Crystal & Space group & Case & Theory & Calculated band-gap energy [eV] & observed \\
\hline
wurtzite BP & - & - & CAM-B3LYP & 4.76 & BP (adamantine, F-43m): band gap 2.0 eV (300 K) \\
MgZnSi2P4 & Cm & - & DD-r2SCANH & 1.28 & - \\
YTiZr & P3m1, trigonal & - & GGA-PBEsol & 0.00 & - \\
ScAl2N3 & P3m1 & at 8 GPa & r2SCAN meta-GGA & 3.39 & - \\
Ba2GeSe4 & Ama2 & -1.6% biaxial strain in the (001) plane & HISS & 3.03 & - \\
RuPtO4 & Cmmm & - & optB86b-vdW & 0.00 & - \\
NaMgSb & F-43m, cubic & - & rSCAN & 1.64 & - \\
V3Mn2Pd & P4/mmm & - & HSE06 hybrid DFT & 0.00 & - \\